Fe_i in a-SiN:H ([H] = 20 at.%), in charge state 0, mean value across supercells / DFT (r2SCAN) (remark: the glass is a bond-switching model; the guest binds to a flaw of the glass in some cells) / Bader charge of Fe (at the start of migration) 1.02 e / net spin moment (at the start of migration) 3.5 μB / distance from Fe to its nearest atom (at the start of migration) 1.77 Å / strain energy of the glass (at the start of migration) 3.71 eV
Mo3Si (Pm-3n), Fe migration by the vacancy mechanism, on Mo's site, paired with a vacancy of Mo / DFT (r2SCAN) / Bader charge of Fe (at the transition state) -0.06 e / magnetic moment of Fe (at the transition state) 2.24 μB / relaxation volume (at the transition state) -6.5 Å³ / shortest Fe-Mo distance (at the transition state) 2.42 Å / shortest Fe-Si distance (at the transition state) 2.49 Å